Computed values

formula; symmetry; system; functional; result; measured
trigonal Ga2AlBP3Sb; P3m1; biaxially strained by +1.5% in the (0001) plane; DFT-HSE06; density of states within about 0.2 eV of the Fermi energy 0.052 states/eV per atom; -
tetragonal Li3In; I4/mmm; at the lattice parameters of Pd3In; WC; "density of states within about 0.2 eV of the Fermi energy 0.363 states/eV per atom; mean Fermi speed 8.555 10⁵ m/s"; -
tetragonal Fe3Ni2; P4/mmm; ε_[100] = -0.8%, uniaxial; DFT-PBEsol; "density of states within about 0.2 eV of the Fermi energy 0.720 states/eV per atom; electron spin polarization in an energy window around E_F -6.47 %; largest local magnetic moment (spin contribution) 2.488 Bohr magnetons; E(ε) − E(0) 0.666 meV/atom; axial stress under uniaxial loading (tensile positive) -2.877 GPa"; unstrained Fe0.6Ni0.4 (alloy, Fm-3m): ordered moment = 2.44 μB (polycrystal, for Fe, 298 K, disordered, neutron scattering)
tetragonal SmFe2C2; I4/mmm; +3% biaxial strain in (100), no Poisson relaxation; v2-sregTM; "density of states within about 0.2 eV of the Fermi energy 1.151 states/eV per atom; electron spin polarization in an energy window around E_F 55.32 %; largest local magnetic moment (spin contribution) 5.369 Bohr magnetons"; -
tetragonal Ta2Ru5Co; P4/mmm; biaxially strained by +3% in the (100) plane; DFT-PBEsol; "density of states within about 0.2 eV of the Fermi energy 1.169 states/eV per atom; E(ε) − E(0) 26.75 meV/atom; average in-plane stress (tensile positive) 9.692 GPa"; -
V4Mn3Ru; Pmmm; -; MS-PBEl; density of states within about 0.2 eV of the Fermi energy 0.551 states/eV per atom; -
tetragonal Ta2WGe2; P4/mbm; biaxially strained by -1.5% in the (001) plane; r²SCAN+SOC; "density of states within about 0.2 eV of the Fermi energy 0.483 states/eV per atom; E(ε) − E(0) 7.897 meV/atom; average in-plane stress (tensile positive) -5.310 GPa"; -
YFeC2; Amm2; -; HSE03; "density of states within about 0.2 eV of the Fermi energy 0.218 states/eV per atom; electron spin polarization in an energy window around E_F -13.38 %; largest local magnetic moment (spin contribution) 2.084 Bohr magnetons"; -